Computed values

Task: estimate the r²SCAN on HSE06 geometries result for F on C's site next to a vacancy of C in 4H-SiC (space group P63mc) (4H polytype, charge 0, spin 1/2, on the quasi-cubic site of C and the quasi-cubic site of C, about C1 symmetry, nucleus: Si with 4 C at 1.85 to 1.90 Å, 2.9 Å from the atom with the most spin) (remark: the isotropic part lacks core polarization).
Answer: isotropic ²⁹Si hyperfine coupling a -29.5 MHz and axial ²⁹Si hyperfine coupling b (A∥ = a + 2b) -2.11 MHz

Task: estimate the DD-PBE0 on HSE06 geometries result for a Ge interstitial (Ge_i) in diamond cubic Si (space group #227) (charge +1, spin 1/2, about C3v symmetry, nucleus: Si with 4 Si at 2.36 Å, 6.75 Å from the atom with the most spin) (remark: this charge is never the stable one; probably depends on the cell's size; the isotropic part lacks core polarization).
Answer: isotropic ²⁹Si hyperfine coupling a -13.4 MHz and axial ²⁹Si hyperfine coupling b (A∥ = a + 2b) -0.37 MHz

Task: estimate the HSE06 hybrid DFT result for C incorporated on the Si sublattice (CSi) in α-quartz SiO2 (charge +1, spin 1/2, about C1 symmetry, nucleus: Si with 4 O at 1.61 to 1.62 Å, 3.49 Å from the atom with the most spin) (remark: the isotropic part lacks core polarization).
Answer: isotropic ²⁹Si hyperfine coupling a 1.76 MHz and axial ²⁹Si hyperfine coupling b (A∥ = a + 2b) -0.46 MHz

Task: estimate the DD-PBE0 on HSE06 geometries result for S incorporated on the N sublattice (SN) in β-Si3N4 (charge -2, spin 1/2, on the N site with 3 Si at a mean 1.74 Å, about C1 symmetry, nucleus: Si with 3 N at 1.80 to 1.87 Å, 1 S at 2.22 Å and 1 Si at 2.44 Å, 2.87 Å from the atom with the most spin) (remark: this charge is never the stable one; the isotropic part lacks core polarization).
Answer: isotropic ²⁹Si hyperfine coupling a -72.3 MHz and axial ²⁹Si hyperfine coupling b (A∥ = a + 2b) -10.0 MHz